Calculated properties

[r2SCAN+D3(BJ)] PoSe2 (C2/m): calculated smallest direct gap = 0.881 eV
[r²SCAN] SnGe (P-3m1): cell volume per atom = 29 Å³ per atom
[HSE06+D3(BJ)] PtNbS3Se (P3m1): bulk elastic modulus = 64 GPa
[PET-MAD-S 1.6 (machine-learned potential)] Ta3P5 (tantalum phosphide) (Cmcm), ε_biax = +1.5% in the (010) plane: cell volume per atom = 19 Å³ per atom
[HSE06] CdHgZn2Te4 (cadmium mercury zinc telluride) (P-42m): electron effective mass = 0.09 m_0
[TPSS] Zr2GaSb3 (zirconium gallium antimonide) (P-4m2), +2.4% [100]/[001] shear strain: calculated VBM–CBM gap = 0.0 eV
[mBJ] ZnMg3Hg2S4Se2 (Pm): orientationally averaged effective hole mass (harmonic average) = 0.480 m_0
[r²SCAN] MgScRuCu intermetallic (F-43m): density of states within about 0.2 eV of the Fermi energy = 0.294 states/eV per atom, average electron speed at the Fermi level = 4.479 10⁵ m/s, orientationally averaged unscreened plasma frequency = 3.210 eV, ⟨ρλ⟩ (orientational average) = 25.95 10⁻¹⁶ Ω m²
[MS2] Zr2MoPd intermetallic (P4/mmm): density of states within about 0.2 eV of the Fermi energy = 0.645 states/eV per atom, average electron speed at the Fermi level = 3.770 10⁵ m/s
[rev-vdW-DF2] CsIn4Cl5 (I4/m): electron effective mass = 0.61 m_0
[WC] Y3InO (yttrium indium oxide) (Pm-3m): density of states within about 0.2 eV of the Fermi energy = 0.549 states/eV per atom, Voigt–Reuss–Hill shear modulus = 51.11 GPa, aggregate Young's modulus Y (VRH) = 128.6 GPa, C11 = 157.3 GPa, C12 = 54.33 GPa, C44 = 50.85 GPa
[HISS+SOC] CoCuAl5 intermetallic (Cm): calculated VBM–CBM gap = 0.0 eV
[r²SCAN] SrCaAuAl intermetallic (Amm2), fixed SrCaAuZn cell: electron-phonon resistivity at 300 K = 34 μΩ cm
[SCAN+rVV10] TaWMo2S8 (P3m1): E_form = -1.0 eV atom⁻¹
[optB88-vdW] Mg4Pt3AuAl2 (C2): density of states within about 0.4 eV of the Fermi energy = 0.315 states/eV per atom
[r²SCAN] Cd2Hg2S3Se (Pmm2): ρ = 6.266 g/cm^3, mean nearest-neighbour (NN) spacing = 2.567 angstrom, a-axis lattice constant = 4.227 angstrom, lattice parameter b = 4.228 angstrom, length of lattice vector c = 11.88 angstrom, average distance from the Hg site to its 4 nearest neighbors = 2.595 angstrom